Simulation summary

| Formula | Space group | System | Method | Fraction of bulk bonds broken in the ideal cut (bond cutoff 2.92 Å) [%] | Fraction of undercoordinated atoms in the ideal bulk-cut structure [%] |
|---|---|---|---|---|---|
| Co | P63/mmc, #194 | free-standing [0001] NW (diameter 0.45 nm), 6 atoms/cell | DFT (PBEsol) | 50 | 100 |